| Crystal | Case | Functional | Remark | Result |
|---|---|---|---|---|
| zinc-blende ZnSe | As-for-Zn substitution (As_Zn), charge state +1, free-carrier scattering neglected, defect concentration 1 × 10²⁰ cm⁻³ | r²SCAN + T-matrix and Boltzmann transport | this method missed its lab check on dopants that give free carriers | average inverse relaxation time for phonon-defect scattering at 0.5 THz (mass term only) 0.00039 ns⁻¹; average inverse relaxation time for phonon-defect scattering at 1 THz (mass term only) 0.0094 ns⁻¹; average inverse relaxation time for phonon-defect scattering at 1.5 THz (mass term only) 0.11 ns⁻¹; average inverse relaxation time for phonon-defect scattering at 2 THz (mass term only) 0.86 ns⁻¹; average inverse relaxation time for phonon-defect scattering at 3 THz (mass term only) 1.0 ns⁻¹ |
| zinc oxide (ZnO) | zinc-site technetium, charge +1, spin 2, about Cs symmetry, nucleus: Zn with 4 O at 1.95 to 2.01 Å, 3.06 Å from the atom with the most spin | HSE06 | the isotropic part lacks core polarization | ⁶⁷Zn HFC tensor eigenvalue of least magnitude 3.13 MHz; intermediate-magnitude principal value of the ⁶⁷Zn hyperfine tensor 3.26 MHz; zinc-67 hyperfine interaction along the principal axis of strongest coupling 3.62 MHz |